Simulation summary

GGA-PBEsol predicts that CoIr$_{3}$Sb$_{4}$S$_{4}$ (R3) has an elastic constant C13 of 96.36 GPa, an elastic constant C33 of 259.1 GPa, an elastic constant C44 of 105.8 GPa, a Poisson's ratio (Hill average) of 0.245, a longitudinal speed of sound in a polycrystal of 5.312 km/s and a transverse speed of sound in a polycrystal of 3.086 km/s. DFT-LDA predicts that Sr$_{2}$SeI$_{2}$ (P-3m1) has an elastic constant C13 of 13.13 GPa, an elastic constant C33 of 28.10 GPa, an elastic constant C44 of 7.94 GPa and a Poisson's ratio (Hill average) of 0.286. GGA-PBEsol predicts that Ti$_{2}$SnO$_{6}$ (P-31m) has an elastic constant C13 of 144.0 GPa, an elastic constant C33 of 274.4 GPa, an elastic constant C44 of 123.8 GPa, a Poisson's ratio (Hill average) of 0.275, a longitudinal speed of sound in a polycrystal of 8.195 km/s and a transverse speed of sound in a polycrystal of 4.567 km/s. GGA-PBEsol gives KLi$_{6}$AsO$_{6}$ (R-3m) an elastic constant C13 of 48.74 GPa, an elastic constant C33 of 210.3 GPa, an elastic constant C44 of 65.97 GPa, a Poisson's ratio (Hill average) of 0.253, a longitudinal speed of sound in a polycrystal of 7.414 km/s and a transverse speed of sound in a polycrystal of 4.266 km/s. GGA-PBEsol predicts that HfTaN$_{2}$ (P-3m1) has an elastic constant C13 of 165.6 GPa, an elastic constant C33 of 694.0 GPa, an elastic constant C44 of 204.4 GPa, a Poisson's ratio (Hill average) of 0.222, a longitudinal speed of sound in a polycrystal of 6.362 km/s and a transverse speed of sound in a polycrystal of 3.804 km/s. GGA-PBEsol gives KIrSe2 (R-3m) an elastic constant C13 of 36.78 GPa, an elastic constant C33 of 65.51 GPa, an elastic constant C44 of 29.65 GPa, a Poisson's ratio (Hill average) of 0.266, a longitudinal speed of sound in a polycrystal of 3.854 km/s and a transverse speed of sound in a polycrystal of 2.177 km/s. GGA-PBEsol gives RaBi$_{2}$O$_{6}$ (P-31m) an elastic constant C13 of 42.34 GPa, an elastic constant C33 of 79.87 GPa, an elastic constant C44 of 28.45 GPa, a Poisson's ratio (Hill average) of 0.321, a longitudinal speed of sound in a polycrystal of 3.843 km/s and a transverse speed of sound in a polycrystal of 1.974 km/s. GGA-PBEsol predicts that RuCu$_{3}$Ni$_{2}$ (P3m1) has an elastic constant C13 of 125.0 GPa, an elastic constant C33 of 345.4 GPa, an elastic constant C44 of 60.31 GPa, a largest spin moment on one atom of 0.524 μB, a Poisson's ratio (Hill average) of 0.353 and a longitudinal speed of sound in a polycrystal of 5.523 km/s. rev-vdW-DF2 gives TaSnSe$_{2}$ (P-6m2) an elastic constant C13 of 22.56 GPa, an elastic constant C33 of 148.3 GPa, an elastic constant C44 of 6.04 GPa and a Poisson's ratio (Hill average) of 0.336. GGA-PBEsol gives NaAlSe2 (R-3m) an elastic constant C13 of 22.93 GPa, an elastic constant C33 of 83.16 GPa, an elastic constant C44 of 26.69 GPa, a Poisson's ratio (Hill average) of 0.233, a longitudinal speed of sound in a polycrystal of 4.800 km/s and a transverse speed of sound in a polycrystal of 2.831 km/s. rVV10 predicts that TaSe$_{2}$H (R3m) has an elastic constant C13 of 13.00 GPa, an elastic constant C33 of 49.82 GPa, an elastic constant C44 of 11.12 GPa and a Poisson's ratio (Hill average) of 0.260. HSE gives MgZn$_{4}$Se$_{5}$ (I-4m2) an elastic constant C13 of 48.13 GPa, an elastic constant C33 of 82.24 GPa, an elastic constant C44 of 34.40 GPa, a Poisson's ratio (Hill average) of 0.309, a longitudinal speed of sound in a polycrystal of 4.441 km/s and a transverse speed of sound in a polycrystal of 2.335 km/s. GGA-PBEsol gives Fe$_{2}$Al$_{3}$ (P-3m1) (remark: not the ground state) an elastic constant C13 of 39.65 GPa, an elastic constant C33 of 290.9 GPa, an elastic constant C44 of 66.58 GPa, a largest spin moment on one atom of 1.727 μB, a Poisson's ratio (Hill average) of 0.286 and a longitudinal speed of sound in a polycrystal of 6.638 km/s. GGA-PBEsol gives Y$_{2}$In$_{3}$Ga$_{3}$N$_{8}$ (P3m1) an elastic constant C13 of 96.18 GPa, an elastic constant C33 of 251.4 GPa, an elastic constant C44 of 22.10 GPa, a Poisson's ratio (Hill average) of 0.365, a longitudinal speed of sound in a polycrystal of 5.669 km/s and a transverse speed of sound in a polycrystal of 2.616 km/s. GGA-PBEsol predicts that RbAlSi (P-6m2) has an elastic constant C13 of 4.55 GPa, an elastic constant C33 of 46.10 GPa, an elastic constant C44 of 12.19 GPa, a Poisson's ratio (Hill average) of 0.224, a longitudinal speed of sound in a polycrystal of 4.925 km/s and a transverse speed of sound in a polycrystal of 2.938 km/s. GGA-PBEsol predicts that WRu$_{2}$Cu (P4/mmm) has an elastic constant C13 of 233.5 GPa, an elastic constant C33 of 295.6 GPa, an elastic constant C44 of 158.4 GPa, a Drude plasma energy (mean over directions) of 6.521 eV, a Drude plasma energy (in the basal plane) of 7.093 eV and a Drude plasma energy (along c) of 5.193 eV. GGA-PBEsol predicts that tetragonal Zn4SSeTe2 (I-42m) has an elastic constant C13 of 47.38 GPa, an elastic constant C33 of 81.05 GPa, an elastic constant C44 of 35.73 GPa, a Poisson's ratio (Hill average) of 0.302, a longitudinal speed of sound in a polycrystal of 4.200 km/s and a transverse speed of sound in a polycrystal of 2.237 km/s. GGA-PBEsol gives CsRb$_{2}$ReO$_{4}$ (I-4) an elastic constant C13 of 22.62 GPa, an elastic constant C33 of 25.09 GPa, an elastic constant C44 of 12.25 GPa, a Poisson's ratio (Hill average) of 0.320, a longitudinal speed of sound in a polycrystal of 2.908 km/s and a transverse speed of sound in a polycrystal of 1.496 km/s. HSE predicts that Ag$_{2}$SrSnCl$_{6}$ (R3) has an elastic constant C13 of 17.25 GPa, an elastic constant C33 of 25.43 GPa, an elastic constant C44 of 6.75 GPa, a Poisson's ratio (Hill average) of 0.372, a longitudinal speed of sound in a polycrystal of 2.850 km/s and a transverse speed of sound in a polycrystal of 1.286 km/s. GGA-PBEsol predicts that SnGeTiO6 (P312) has an elastic constant C13 of 142.0 GPa, an elastic constant C33 of 280.5 GPa, an elastic constant C44 of 113.9 GPa, a Poisson's ratio (Hill average) of 0.284, a longitudinal speed of sound in a polycrystal of 7.690 km/s and a transverse speed of sound in a polycrystal of 4.221 km/s. GGA-PBEsol gives Ba$_{2}$SeH$_{2}$ (P-3m1) an elastic constant C13 of 23.77 GPa, an elastic constant C33 of 60.87 GPa, an elastic constant C44 of 20.84 GPa, a Poisson's ratio (Hill average) of 0.267, a longitudinal speed of sound in a polycrystal of 3.633 km/s and a transverse speed of sound in a polycrystal of 2.048 km/s. GGA-PBEsol gives CsScSeTe (R3m) an elastic constant C13 of 21.20 GPa, an elastic constant C33 of 80.12 GPa, an elastic constant C44 of 19.94 GPa, a Poisson's ratio (Hill average) of 0.264, a longitudinal speed of sound in a polycrystal of 3.530 km/s and a transverse speed of sound in a polycrystal of 2.000 km/s. GGA-PBEsol predicts that InGa$_{6}$N$_{7}$ (R3m) has an elastic constant C13 of 87.59 GPa, an elastic constant C33 of 372.8 GPa, an elastic constant C44 of 77.53 GPa, a Poisson's ratio (Hill average) of 0.277, a Vickers hardness (empirical estimate) of 13.99 GPa and a longitudinal speed of sound in a polycrystal of 6.919 km/s. GGA-PBEsol gives AuNi2Zn (I-4m2) an elastic constant C13 of 165.5 GPa, an elastic constant C33 of 230.1 GPa, an elastic constant C44 of 78.32 GPa, a Poisson's ratio (Hill average) of 0.363, a longitudinal speed of sound in a polycrystal of 4.578 km/s and a transverse speed of sound in a polycrystal of 2.124 km/s. GGA-PBEsol predicts that BaPdH$_{2}$ (R-3m) has an elastic constant C13 of 22.97 GPa, an elastic constant C33 of 28.66 GPa, an elastic constant C44 of 3.16 GPa, a Poisson's ratio (Hill average) of 0.388, a longitudinal speed of sound in a polycrystal of 2.756 km/s and a transverse speed of sound in a polycrystal of 1.179 km/s. GGA-PBEsol gives Na$_{4}$BaAs$_{2}$ (R-3m) an elastic constant C13 of 13.51 GPa, an elastic constant C33 of 44.07 GPa, an elastic constant C44 of 15.32 GPa, a Poisson's ratio (Hill average) of 0.240, a longitudinal speed of sound in a polycrystal of 3.892 km/s and a transverse speed of sound in a polycrystal of 2.276 km/s. GGA-PBEsol predicts that MgZr$_{2}$Si (P4/mmm) has an elastic constant C13 of 84.38 GPa, an elastic constant C33 of 133.6 GPa, an elastic constant C44 of 87.86 GPa, a Drude plasma energy (mean over directions) of 4.782 eV, a Drude plasma energy (in the basal plane) of 4.865 eV and a Drude plasma energy (along c) of 4.610 eV. GGA-PBEsol gives K2MgSnTe4 (I-42m) an elastic constant C13 of 8.90 GPa, an elastic constant C33 of 50.75 GPa, an elastic constant C44 of 9.87 GPa, a Poisson's ratio (Hill average) of 0.252, a longitudinal speed of sound in a polycrystal of 2.729 km/s and a transverse speed of sound in a polycrystal of 1.570 km/s. GGA-PBEsol gives In$_{3}$GaAl$_{2}$P$_{6}$ (P3m1) an elastic constant C13 of 39.58 GPa, an elastic constant C33 of 155.8 GPa, an elastic constant C44 of 30.61 GPa, a Poisson's ratio (Hill average) of 0.285, a Vickers hardness (empirical estimate) of 5.684 GPa and a longitudinal speed of sound in a polycrystal of 5.613 km/s. GGA-PBEsol gives GaAl$_{2}$P$_{2}$As (I-4m2) an elastic constant C13 of 60.10 GPa, an elastic constant C33 of 123.5 GPa, an elastic constant C44 of 57.91 GPa, a Poisson's ratio (Hill average) of 0.264, a Vickers hardness (empirical estimate) of 6.878 GPa and a longitudinal speed of sound in a polycrystal of 6.446 km/s. GGA-PBEsol gives TaZn$_{2}$Sb (I-4m2) an elastic constant C13 of 74.60 GPa, an elastic constant C33 of 259.2 GPa, an elastic constant C44 of 66.53 GPa, a Drude plasma energy (mean over directions) of 2.667 eV, a Drude plasma energy (in the basal plane) of 2.883 eV and a Drude plasma energy (along c) of 2.171 eV. GGA-PBEsol predicts that CaHfN$_{2}$ (P4/nmm) has an elastic constant C13 of 92.51 GPa, an elastic constant C33 of 196.7 GPa, an elastic constant C44 of 31.83 GPa and a Poisson's ratio (Hill average) of 0.407.